crystal, space group, system, method, remark, calculated electronic band gap [eV], measured
K2PtS2, Cmc21, -, SCAN0, -, 3.37, -
zinc-blende BeS, F-43m, +1% isotropic strain within the (110) plane, HSE06, -, 4.01, unstrained BeS (F-43m): band gap = 5.5 eV
CaCdSe2, R-3m, -, HSE06, -, 2.53, -
TiNBr, R-3m, "-3% [11-20] uniaxial strain, lateral dimensions fixed", r2SCAN+D3(BJ), -, 0.70, -
orthorhombic BeSiN2, Pna21, -0.8% biaxial strain in the (001) plane, GGA-PBEsol, -, 4.87, -
Ba2LaRuO6, R-3, "ε_[0001] = +1%, uniaxial", B1WC, not the ground state, 1.89, -
Ti2VCN2, Cm, -, HSE06, -, 0.00, -
Cd2AlBiO6, R3, -, HSE06, -, 1.88, -